Relaxed structures from a DFT study of these cases:
- an O vacancy with added Cl near the interface of orthorhombic HfO2(100) on amorphous SiO2
- an O vacancy near the interface of orthorhombic HfO2(100) on amorphous SiO2

They can include metastable forms and reference structures, such as a clean host or a free molecule. Learned potentials proposed many of the starting structures, and made any amorphous part.

A periodic cell (ClHf50O173Si37, charge +2, net moment 1 μB), relaxed in r2SCAN:
261
Lattice="11.2608 0 0 0.0512 11.2991 0 0 0 25.829" pbc="T T T"
O 9.626 7.987 0.048
O 11.157 10.227 0.044
O 6.692 1.077 0.127
O 2.868 6.021 0.166
O 4.934 7.634 0.226
O 9.253 1.88 0.265
O 7.225 8.837 0.294
O 4.841 4.126 0.434
O 0.321 6.762 0.356
O 2.442 10.919 0.406
Hf 2.407 1.835 0.939
Hf 9.063 4.105 0.932
Hf 1.08 4.943 0.919
Hf 3.542 9.294 1.091
Hf 11.24 8.582 1.203
Hf 6.795 10.693 1.244
Hf 5.876 2.774 1.346
Hf 4.61 5.866 1.279
Hf 10.413 0.607 1.423
Hf 8.185 7.376 1.427
O 4.22 1.578 1.8
O 10.857 3.675 1.829
O 8.743 10.685 1.764
O 6.541 6.169 1.891
O 1.846 8.414 1.904
O 7.668 3.309 2.413
O 2.015 3.388 2.429
O 5.33 10.045 2.421
O 0.939 1.082 2.459
O 8.852 5.573 2.587
O 9.89 7.892 2.581
O 6.469 1.006 2.719
O 3.225 5.56 2.668
O 4.148 7.878 2.668
O 10.989 10.185 2.683
O 0.72 6.092 2.973
O 7.476 8.587 3.044
O 3.019 10.659 3.045
O 9.757 1.605 3.118
O 5.29 3.956 3.055
Hf 4.6 0.496 3.601
Hf 0.257 2.828 3.591
Hf 7.021 5.077 3.633
Hf 2.402 7.282 3.602
Hf 9.227 9.647 3.711
Hf 7.916 1.791 4.003
Hf 3.412 4.041 3.996
Hf 10.258 6.263 4.012
Hf 5.622 8.54 3.975
Hf 1.258 10.825 3.973
O 3.467 1.936 4.474
O 10.281 4.196 4.527
O 5.79 6.47 4.506
O 1.244 8.731 4.522
O 8.046 11.034 4.547
O 0.497 1.272 5.034
O 5.026 10.297 5.048
O 7.262 3.534 5.057
O 2.731 5.786 5.118
O 9.515 8.061 5.073
O 1.649 3.525 5.197
O 8.411 5.79 5.226
O 10.655 10.321 5.248
O 6.126 1.275 5.299
O 3.922 8.028 5.289
O 4.638 4.221 5.739
O 6.897 8.766 5.732
O 9.107 1.995 5.769
O 0.148 6.487 5.75
O 2.428 11.01 5.75
Hf 2.294 1.777 6.244
Hf 0.066 8.58 6.247
Hf 9.055 4.053 6.268
Hf 4.545 6.292 6.261
Hf 6.792 10.831 6.27
Hf 10.305 0.596 6.578
Hf 5.837 2.844 6.629
Hf 1.354 5.091 6.624
Hf 8.074 7.376 6.589
Hf 3.611 9.61 6.632
O 4.107 1.71 7.198
O 10.872 3.95 7.186
O 6.374 6.201 7.157
O 1.891 8.46 7.163
O 8.616 10.749 7.172
O 0.809 1.117 7.612
O 7.602 3.405 7.714
O 3.135 5.605 7.684
O 9.849 7.908 7.659
O 5.38 10.164 7.7
O 1.996 3.337 7.846
O 10.999 10.14 7.795
O 6.482 1.116 7.936
O 8.754 5.631 7.855
O 4.226 7.914 7.936
O 9.709 1.706 8.422
O 5.266 3.925 8.425
O 0.757 6.204 8.371
O 7.469 8.472 8.399
O 3.035 10.76 8.377
Hf 9.172 9.663 8.829
Hf 4.688 0.606 8.928
Hf 0.185 2.82 8.858
Hf 6.908 5.198 8.902
Hf 2.456 7.348 8.883
Hf 1.184 10.831 9.143
Hf 10.162 6.391 9.187
Hf 7.865 1.892 9.29
Hf 3.449 3.996 9.256
Hf 5.647 8.608 9.331
O 1.272 8.744 9.733
O 5.659 6.54 9.805
O 3.502 1.939 9.938
O 10.42 4.331 9.956
O 8.201 11.17 9.963
O 0.535 1.24 10.18
O 2.739 5.737 10.245
O 9.531 8.105 10.247
O 10.633 10.302 10.286
O 4.981 10.386 10.341
O 1.576 3.475 10.398
O 7.266 3.681 10.396
O 8.387 5.904 10.384
O 6.13 1.412 10.575
O 3.868 8.107 10.712
O 0.098 6.565 11.046
O 6.888 8.88 11.027
O 2.22 10.924 11.028
O 9.083 2.172 11.106
O 4.585 4.216 11.077
Hf 9.03 4.204 11.444
Hf 0.052 8.633 11.39
Hf 2.164 1.684 11.502
Hf 9.844 0.355 11.592
Hf 1.18 4.99 11.631
Hf 4.388 6.268 11.57
Hf 6.687 10.903 11.641
Hf 8.113 7.474 11.838
Hf 3.425 9.719 12.035
Hf 5.961 3.007 12.067
O 6.358 6.059 12.252
O 1.843 8.487 12.404
O 8.401 10.939 12.574
O 3.531 0.892 12.824
O 10.752 4.249 12.776
O 2.494 6.045 12.756
O 10.884 10.173 12.807
O 2.232 3.421 12.857
O 8.771 5.745 12.904
O 9.799 8.059 12.869
O 6.118 1.198 13.08
Cl 0.207 1.442 13.072
O 5.177 10.267 13.11
O 7.671 3.605 13.242
O 4.585 7.168 13.496
O 4.746 3.41 13.593
O 7.212 8.018 13.6
Si 4.812 0.472 13.749
Si 6.134 6.861 13.722
Si 10.219 9.214 13.946
O 2.563 9.844 13.956
Si 7.981 4.973 14.076
Si 3.241 3.515 14.153
Si 10.889 4.513 14.379
Si 2.242 6.143 14.391
O 0.624 5.756 14.511
O 6.759 5.729 14.798
O 0.237 8.695 14.776
O 3.069 4.911 14.977
O 9.108 9.611 15.042
O 0.037 3.176 15.102
Si 1.802 8.953 15.089
O 9.356 4.977 15.184
O 2.467 7.485 15.214
O 2.835 2.387 15.262
O 4.698 0.673 15.357
O 0.435 0.54 15.957
Si 11.139 2.021 16.23
Si 4.007 1.876 16.26
O 4.974 3.178 16.441
O 9.593 7.44 16.433
O 9.543 1.859 16.482
O 1.803 9.692 16.534
Si 9.199 9.045 16.569
Si 9.55 5.886 16.756
Si 0.601 10.639 17.068
O 7.42 3.136 17.196
O 10.869 5.141 17.278
O 7.776 9.196 17.347
O 10.438 9.839 17.263
O 0.594 2.698 17.511
Si 5.941 3.589 17.663
O 3.539 1.473 17.766
Si 8.648 2.274 17.766
O 8.395 5.543 17.758
O 5.943 5.161 18.095
Si 11.048 3.847 18.302
O 0.916 0.043 18.471
O 8.083 0.979 18.529
O 9.608 3.207 18.708
Si 7.064 8.94 18.819
O 5.508 2.703 18.939
Si 7.232 5.821 18.856
O 7.335 7.388 19.147
O 5.457 9.054 19.12
Si 4.152 1.869 19.245
O 0.647 4.293 19.543
O 1.3 6.894 19.716
O 7.795 9.979 19.815
Si 8.444 0.133 19.865
Si 0.357 10.945 19.919
O 4.559 0.526 20.021
O 0.54 9.357 19.995
O 10.071 11.292 19.957
O 3.262 2.717 20.323
O 7.463 5.087 20.269
O 3.081 8.777 20.392
Si 1.191 5.466 20.475
Si 1.552 8.261 20.56
Si 4.694 8.82 20.56
O 2.665 5.145 21.005
O 1.004 0.441 21.118
O 7.989 0.96 21.149
O 5.115 4.343 21.13
O 5.186 7.466 21.304
Si 3.604 3.912 21.405
Si 4.67 0.222 21.617
Si 6.618 4.656 21.59
O 5.13 9.967 21.624
O 0.175 5.585 21.722
O 1.069 8.011 22.095
O 7.31 3.329 22.172
Si 7.244 1.733 22.321
O 3.277 0.426 22.355
O 5.724 1.192 22.365
Si 1.707 0.661 22.54
O 6.525 5.806 22.731
Si 5.47 7.036 22.845
Si 0.445 6.708 22.855
O 3.447 3.641 23.004
O 1.424 2.143 23.13
O 4.1 6.685 23.625
O 8.029 1.421 23.711
O 10.344 6.844 23.701
O 6.17 8.225 23.725
O 1.244 10.888 23.655
O 1.608 6.264 23.865
Si 2.554 2.843 24.101
Si 2.844 6.968 24.647
O 3.337 1.733 24.959
Si 7.883 1.918 25.216
O 2.669 8.494 25.158
Si 5.863 8.671 25.229
Si 1.146 11.067 25.239
Si 10.128 6.446 25.269
O 1.89 3.579 25.455
O 10.624 4.786 25.486
O 7.403 3.418 25.603
O 5.189 10.096 25.625
O 0.587 1.237 25.762
O 8.585 5.89 25.816

A periodic cell (ClHf50O173Si37, charge +3), relaxed in r2SCAN:
261
Lattice="11.2608 0 0 0.0512 11.2991 0 0 0 25.829" pbc="T T T"
O 11.142 10.236 0.04
O 6.702 1.069 0.129
O 2.853 6.011 0.135
O 4.927 7.651 0.197
O 9.263 1.882 0.292
O 0.323 6.745 0.307
O 7.231 8.839 0.274
O 4.847 4.121 0.436
O 2.436 10.909 0.386
Hf 2.416 1.83 0.925
Hf 9.072 4.09 0.92
Hf 1.079 4.934 0.899
Hf 3.534 9.266 1.018
Hf 4.606 5.878 1.235
Hf 11.241 8.565 1.154
Hf 6.798 10.684 1.234
Hf 5.89 2.769 1.335
Hf 10.425 0.603 1.426
Hf 8.193 7.366 1.377
O 4.226 1.581 1.798
O 10.862 3.678 1.844
O 8.751 10.693 1.761
O 6.542 6.165 1.864
O 1.843 8.411 1.878
O 7.68 3.308 2.412
O 2.028 3.388 2.434
O 5.319 10.061 2.398
O 0.943 1.088 2.48
O 9.89 7.892 2.533
O 8.858 5.572 2.571
O 4.155 7.884 2.62
O 6.483 1.006 2.722
O 3.252 5.566 2.656
O 11.003 10.177 2.674
O 0.73 6.098 2.954
O 7.481 8.602 3.004
O 9.774 1.603 3.139
O 5.306 3.933 3.067
O 3.011 10.673 3.069
Hf 4.595 0.508 3.581
Hf 0.271 2.832 3.587
Hf 7.025 5.08 3.604
Hf 2.413 7.293 3.566
Hf 9.232 9.652 3.675
Hf 5.625 8.558 3.922
Hf 7.929 1.794 3.995
Hf 3.425 4.044 3.981
Hf 10.265 6.271 3.978
Hf 1.254 10.836 3.971
O 3.469 1.94 4.495
O 10.301 4.202 4.533
O 5.8 6.486 4.476
O 1.244 8.738 4.5
O 8.064 11.038 4.541
O 9.535 8.066 5.032
O 5.042 10.311 5.021
O 0.501 1.294 5.09
O 7.288 3.543 5.058
O 2.736 5.798 5.105
O 1.662 3.537 5.211
O 8.422 5.799 5.194
O 3.923 8.047 5.228
O 6.138 1.287 5.303
O 10.653 10.342 5.26
O 4.657 4.236 5.729
O 0.14 6.487 5.745
O 6.912 8.784 5.693
O 9.118 1.993 5.804
O 2.417 11.035 5.77
Hf 9.079 4.063 6.241
Hf 4.563 6.315 6.212
Hf 0.077 8.592 6.218
Hf 6.828 10.841 6.238
Hf 2.29 1.795 6.25
Hf 8.081 7.39 6.533
Hf 10.342 0.612 6.611
Hf 5.863 2.867 6.604
Hf 1.362 5.112 6.612
Hf 3.63 9.625 6.566
O 6.392 6.204 7.114
O 1.917 8.458 7.102
O 4.111 1.749 7.204
O 10.884 3.928 7.211
O 8.636 10.791 7.206
O 9.846 7.945 7.618
O 5.382 10.199 7.641
O 0.846 1.136 7.745
O 7.632 3.419 7.717
O 3.16 5.621 7.669
O 8.759 5.656 7.814
O 4.271 7.938 7.845
O 11.04 10.158 7.808
O 6.527 1.126 7.933
O 1.99 3.367 7.88
O 7.484 8.514 8.349
O 5.287 3.922 8.416
O 0.77 6.23 8.366
O 3.047 10.733 8.386
O 9.749 1.692 8.518
Hf 2.496 7.421 8.811
Hf 9.208 9.664 8.815
Hf 4.718 0.613 8.856
Hf 0.173 2.871 8.914
Hf 6.93 5.223 8.867
Hf 10.152 6.405 9.126
Hf 3.459 4.036 9.204
Hf 1.224 10.822 9.19
Hf 7.866 1.961 9.293
Hf 5.67 8.644 9.262
O 1.248 8.764 9.65
O 5.649 6.563 9.709
O 10.377 4.371 9.884
O 3.512 1.893 9.972
O 8.305 11.204 10.139
O 2.729 5.797 10.18
O 9.547 8.117 10.192
O 5.096 10.427 10.232
O 10.667 10.318 10.297
O 7.275 3.725 10.372
O 8.381 5.953 10.38
O 0.446 1.282 10.503
O 6.145 1.454 10.52
O 1.661 3.49 10.475
O 3.848 8.145 10.577
O 4.575 4.272 11.028
O 11.266 6.58 11.027
O 6.959 8.958 10.966
O 2.28 10.874 11.125
O 9.067 2.258 11.154
Hf 4.42 6.355 11.443
Hf 0.099 8.631 11.367
Hf 9.882 0.464 11.466
Hf 2.278 1.608 11.488
Hf 9.013 4.301 11.493
Hf 1.241 5.162 11.508
Hf 6.552 10.944 11.575
Hf 8.172 7.556 11.825
Hf 5.934 3.072 12.02
O 6.345 6.312 12.15
Hf 3.3 9.455 12.31
O 10.901 3.985 12.442
O 1.714 8.316 12.352
O 8.242 0.008 12.742
O 2.659 5.902 12.76
O 9.797 8.433 12.774
O 3.387 1.016 13.028
O 5.964 1.26 12.989
O 8.82 5.84 12.983
O 10.83 10.659 12.952
O 5.125 10.346 13.05
O 1.947 3.316 13.228
O 7.502 3.829 13.154
O 4.543 7.59 13.219
O 4.625 3.435 13.498
O 7.222 8.24 13.518
Si 6.068 7.156 13.587
Si 4.736 0.499 13.779
Si 0.429 3.788 13.836
Si 10.264 9.481 13.971
Cl 8.518 0.938 14.136
Si 7.855 5.141 14.138
O 2.778 9.807 14.216
Si 3.287 3.482 14.333
O 0.716 5.327 14.292
Si 2.234 6.025 14.376
O 6.516 5.961 14.625
O 11.132 2.583 14.663
O 0.283 8.853 14.689
O 3.148 4.911 15.077
O 9.111 9.605 15.087
O 2.309 7.379 15.174
Si 1.827 8.94 15.177
O 4.787 0.679 15.39
O 2.912 2.369 15.436
O 8.777 4.923 15.438
O 0.347 0.281 15.919
Si 11.089 1.789 16.088
O 9.508 1.735 16.432
Si 4.122 1.828 16.38
O 9.474 7.335 16.365
O 5.083 3.139 16.532
Si 9.132 8.917 16.579
Si 9.413 5.759 16.713
O 1.725 9.509 16.699
O 10.832 5.041 17.032
Si 0.497 10.477 17.141
O 0.634 2.686 17.155
O 7.507 3.068 17.331
O 10.357 9.665 17.346
O 7.709 9.099 17.36
Si 8.744 2.179 17.801
Si 6.045 3.56 17.775
O 3.652 1.392 17.864
Si 11.14 3.809 18.064
O 8.619 5.538 18.075
O 6.089 5.13 18.177
O 0.693 0.082 18.459
O 8.244 0.862 18.557
O 9.809 3.066 18.643
Si 7.044 8.88 18.857
O 5.574 2.681 19.04
Si 7.344 5.789 19.014
O 5.434 8.999 19.14
Si 4.24 1.819 19.348
O 0.793 4.276 19.277
O 7.338 7.362 19.279
O 1.311 6.856 19.633
O 7.755 9.938 19.846
Si 8.452 0.057 19.944
O 0.631 9.344 19.92
Si 0.332 10.913 19.961
O 4.665 0.489 20.125
O 10.048 11.136 20.241
Si 1.212 5.4 20.335
O 3.304 2.655 20.388
O 7.513 5.046 20.43
O 3.098 8.679 20.432
Si 1.559 8.195 20.514
Si 4.703 8.739 20.586
O 2.669 5.103 20.935
O 1.078 0.425 21.086
O 7.908 0.973 21.131
O 5.122 4.342 21.17
O 5.224 7.384 21.31
Si 3.61 3.904 21.416
O 0.19 5.477 21.597
Si 4.704 0.131 21.711
Si 6.611 4.609 21.699
O 5.117 9.869 21.679
O 1 7.929 22.021
O 7.237 3.264 22.306
O 3.295 0.362 22.412
Si 7.235 1.664 22.388
Si 1.727 0.635 22.533
O 5.749 1.052 22.529
O 6.504 5.749 22.849
Si 0.422 6.593 22.756
Si 5.475 7 22.862
O 3.433 3.671 23.02
O 1.446 2.119 23.125
O 4.081 6.692 23.617
O 10.329 6.718 23.629
O 1.211 10.88 23.644
O 8.101 1.355 23.737
O 6.186 8.205 23.713
O 1.589 6.208 23.801
Si 2.559 2.836 24.095
Si 2.798 6.94 24.598
O 3.352 1.736 24.963
O 2.623 8.467 25.127
Si 7.906 1.896 25.22
Si 10.131 6.41 25.216
Si 5.873 8.678 25.2
Si 1.132 11.067 25.224
O 1.888 3.561 25.457
O 10.629 4.753 25.482
O 7.414 3.398 25.596
O 5.194 10.098 25.598
O 0.591 1.236 25.771
O 8.592 5.867 25.794
O 9.633 7.963 25.811

A periodic cell (ClHf50O173Si37, charge +3), relaxed in r2SCAN:
261
Lattice="11.2608 0 0 0.0512 11.2991 0 0 0 25.829" pbc="T T T"
O 9.648 7.967 0.009
O 11.158 10.228 0.037
O 6.702 1.08 0.125
O 2.857 6.012 0.116
O 4.918 7.66 0.221
O 9.264 1.904 0.293
O 0.337 6.76 0.33
O 7.232 8.841 0.271
O 2.461 10.936 0.349
O 4.848 4.157 0.409
Hf 9.066 4.095 0.946
Hf 2.38 1.835 0.973
Hf 1.085 4.964 1
Hf 3.575 9.344 1.139
Hf 11.26 8.581 1.186
Hf 6.809 10.697 1.233
Hf 5.872 2.784 1.325
Hf 4.616 5.893 1.272
Hf 10.415 0.606 1.42
Hf 8.188 7.372 1.4
O 8.755 10.691 1.742
O 4.216 1.586 1.778
O 10.865 3.676 1.841
O 6.55 6.171 1.861
O 1.867 8.418 1.875
O 0.945 1.071 2.448
O 7.663 3.306 2.405
O 2.009 3.369 2.443
O 5.33 10.039 2.395
O 9.895 7.888 2.544
O 3.176 5.546 2.603
O 8.853 5.572 2.569
O 6.462 1.01 2.703
O 4.159 7.857 2.65
O 10.998 10.177 2.664
O 0.713 6.095 2.941
O 5.283 3.985 3.018
O 7.487 8.593 3.005
O 3.023 10.649 2.985
O 9.766 1.602 3.112
Hf 4.61 0.504 3.595
Hf 0.253 2.82 3.612
Hf 7.031 5.075 3.625
Hf 2.421 7.276 3.606
Hf 9.239 9.643 3.693
Hf 7.921 1.79 3.995
Hf 3.42 4.04 3.985
Hf 10.255 6.267 4.004
Hf 5.643 8.534 3.956
Hf 1.261 10.82 3.963
O 3.476 1.94 4.446
O 10.294 4.2 4.514
O 5.8 6.471 4.472
O 1.25 8.729 4.484
O 8.056 11.032 4.513
O 0.505 1.263 5.02
O 7.27 3.533 5.039
O 9.527 8.057 5.042
O 5.041 10.293 5.004
O 2.743 5.777 5.081
O 1.664 3.515 5.204
O 8.427 5.786 5.199
O 3.921 8.023 5.238
O 10.67 10.32 5.23
O 6.136 1.27 5.279
O 4.654 4.218 5.709
O 0.168 6.486 5.719
O 6.913 8.763 5.69
O 2.456 11.019 5.7
O 9.117 1.991 5.754
Hf 2.298 1.772 6.248
Hf 4.56 6.293 6.244
Hf 0.071 8.578 6.232
Hf 6.822 10.829 6.248
Hf 9.071 4.046 6.262
Hf 10.322 0.6 6.58
Hf 5.847 2.844 6.615
Hf 1.354 5.085 6.625
Hf 8.081 7.373 6.569
Hf 3.635 9.613 6.583
O 6.396 6.181 7.112
O 1.909 8.473 7.111
O 4.118 1.718 7.167
O 10.889 3.928 7.163
O 8.639 10.749 7.151
O 0.828 1.105 7.592
O 3.148 5.6 7.648
O 9.864 7.905 7.626
O 5.394 10.166 7.626
O 7.62 3.397 7.699
O 8.756 5.631 7.819
O 4.261 7.909 7.843
O 11.018 10.139 7.776
O 6.512 1.114 7.921
O 1.984 3.339 7.885
O 0.766 6.207 8.343
O 7.495 8.489 8.342
O 3.058 10.744 8.341
O 9.731 1.7 8.425
O 5.277 3.909 8.402
Hf 2.489 7.382 8.824
Hf 9.205 9.663 8.819
Hf 4.726 0.589 8.896
Hf 0.179 2.819 8.898
Hf 6.937 5.172 8.881
Hf 10.164 6.369 9.149
Hf 1.216 10.789 9.131
Hf 3.463 3.968 9.242
Hf 7.876 1.905 9.301
Hf 5.675 8.621 9.263
O 5.668 6.53 9.699
O 1.237 8.724 9.661
O 3.532 1.913 9.911
O 10.36 4.31 9.863
O 8.258 11.186 9.963
O 0.612 1.206 10.146
O 2.738 5.753 10.172
O 9.53 8.1 10.219
O 5.095 10.376 10.22
O 10.663 10.307 10.282
O 7.277 3.675 10.389
O 8.395 5.895 10.38
O 1.641 3.466 10.535
O 3.834 8.098 10.547
O 6.146 1.407 10.57
O 4.587 4.236 11.039
O 0.038 6.529 10.992
O 6.914 8.87 10.971
O 9.101 2.182 11.136
O 2.338 10.832 11.079
Hf 4.441 6.314 11.427
Hf 0.079 8.605 11.376
Hf 2.229 1.554 11.457
Hf 9.04 4.224 11.497
Hf 9.753 0.328 11.557
Hf 1.282 5.146 11.57
Hf 6.612 10.89 11.64
Hf 8.157 7.477 11.803
Hf 5.939 3.018 12.072
O 6.348 6.242 12.157
Hf 3.341 9.438 12.232
O 1.733 8.294 12.348
O 10.893 4.083 12.528
O 8.332 10.956 12.576
O 2.737 5.949 12.753
O 10.752 10.146 12.798
O 3.503 1.151 12.933
O 9.844 8.025 12.886
O 8.768 5.749 12.965
Cl 0.334 1.172 13.082
O 6.086 1.24 13.095
O 5.087 10.368 13.054
O 7.527 3.731 13.212
O 4.583 7.601 13.188
O 1.942 3.51 13.321
O 7.243 8.176 13.523
O 4.657 3.492 13.552
Si 6.076 7.102 13.587
Si 4.762 0.541 13.772
Si 0.428 3.974 13.937
Si 10.207 9.167 14.006
O 2.682 9.896 14.102
Si 7.848 5.077 14.159
O 0.754 5.548 14.268
Si 3.302 3.583 14.366
Si 2.312 6.137 14.366
O 6.503 5.907 14.631
O 0.279 8.764 14.784
O 11.079 3.008 14.998
O 3.188 5.018 15.112
Si 1.846 8.999 15.142
O 9.091 9.554 15.087
O 2.458 7.493 15.162
O 4.713 0.702 15.389
O 2.883 2.454 15.445
O 8.794 4.986 15.46
O 0.39 0.439 15.94
Si 11.073 1.918 16.21
Si 4.083 1.869 16.373
O 9.526 7.382 16.448
O 9.507 1.724 16.538
O 5.057 3.171 16.528
Si 9.163 8.964 16.621
O 1.776 9.63 16.639
Si 9.413 5.798 16.749
O 10.809 5.064 17.124
Si 0.544 10.58 17.104
O 7.479 3.145 17.324
O 10.396 9.772 17.316
O 0.612 2.684 17.381
O 7.746 9.152 17.411
Si 8.685 2.23 17.834
Si 6.01 3.615 17.764
O 3.625 1.439 17.867
O 8.569 5.601 18.083
Si 11.075 3.845 18.183
O 6.036 5.187 18.173
O 0.809 0.08 18.47
O 8.091 0.947 18.595
O 9.712 3.129 18.726
Si 7.051 8.937 18.891
O 5.534 2.753 19.044
Si 7.292 5.839 19.01
O 5.44 9.104 19.162
Si 4.205 1.885 19.342
O 7.28 7.407 19.308
O 0.731 4.326 19.383
O 1.294 6.93 19.661
Si 8.43 0.123 19.939
O 7.792 9.969 19.89
Si 0.333 10.971 19.943
O 0.542 9.388 20.001
O 4.635 0.566 20.145
O 10.054 11.298 20.121
O 3.26 2.72 20.383
O 7.469 5.082 20.42
Si 1.195 5.478 20.37
O 3.07 8.784 20.419
Si 1.54 8.271 20.538
Si 4.679 8.831 20.587
O 2.662 5.186 20.952
O 1.066 0.466 21.096
O 7.921 0.986 21.179
O 5.096 4.363 21.218
O 5.183 7.463 21.307
Si 3.572 3.957 21.417
O 0.17 5.555 21.627
Si 4.69 0.212 21.726
Si 6.596 4.646 21.701
O 5.082 9.944 21.703
O 1.04 7.987 22.067
O 7.247 3.315 22.315
O 3.287 0.463 22.446
Si 7.236 1.715 22.401
Si 1.706 0.664 22.541
O 5.741 1.126 22.544
O 6.497 5.811 22.83
Si 0.423 6.659 22.778
Si 5.466 7.057 22.845
O 3.352 3.725 23.021
O 1.395 2.128 23.175
O 4.073 6.73 23.603
O 1.22 10.876 23.636
O 8.105 1.396 23.744
O 10.332 6.775 23.651
O 6.159 8.251 23.72
O 1.582 6.229 23.811
Si 2.507 2.885 24.104
Si 2.802 6.949 24.588
O 3.371 1.824 24.977
Si 7.904 1.92 25.227
Si 10.142 6.422 25.224
O 2.607 8.456 25.175
Si 5.856 8.687 25.221
Si 1.134 11.068 25.216
O 1.857 3.58 25.489
O 10.647 4.779 25.509
O 7.406 3.417 25.606
O 5.182 10.11 25.625
O 0.589 1.239 25.753
O 8.608 5.873 25.796
